1. monoclinic Ag2CdSiSeTe3 (No. 8), (010) surface, 8.8 Å slab: HSE06 IP 5.80 eV
2. orthorhombic CdHgOSe (No. 29), (100) surface, 13.4 Å slab: LDA IP 5.61 eV
3. InAl4P2As3 (Cm), (010) surface, 4.0 Å film: LDA IP 5.81 eV
4. orthorhombic InSbTe3 (No. 62), two-dimensional crystal, 1-layer: BEEF-vdW IP 5.07 eV
5. monoclinic Hf2Zr2S7Se (No. 8), two-dimensional crystal, number of layers: 2: v2-sregTM IP 6.37 eV
6. melilite-type Be2Y2SiO7, (100) surface, 10.9 Å slab: optB86b-vdW IP 5.97 eV
7. Pb3CdS4 (Imm2), (100) surface, 4.1 Å film: PBEsol IP 4.98 eV
8. orthorhombic LuSeO3Cl (No. 62), (010) surface, 6.8 Å slab: r2SCAN IP 7.57 eV
9. AgCl, film with its surfaces parallel to the (001) planes, approximately 8 Å thick: r2SCAN IP 5.54 eV
10. monoclinic Ga2Ge2O7 (No. 12), (010) surface, 8.5 Å slab: PBEsol IP 7.91 eV
11. 2H delafossite CuAlO2, (10-10) surface, 12.3 Å slab: r2SCAN IP 4.82 eV
12. monoclinic HfPt4S4Se6 (No. 8), two-dimensional crystal, number of layers: 2: HISS+SOC (remark: doubtful) IP 6.03 eV
13. rhombohedral Sr2PtNiO6 (No. 148), (11-20) surface, 5.6 Å slab: PBEsol IP 4.94 eV
14. K2HSBr (P21/m), (010) surface, 9.6 Å film: mBEEF IP 5.29 eV
15. trigonal Zn6S5Se (No. 157), (10-10) surface, 17.2 Å slab: r2SCAN IP 6.23 eV
16. Ba2CaTeO6, (110) film, about 12 Å thick, with Se for the outermost O: SCAN+rVV10 IP 4.96 eV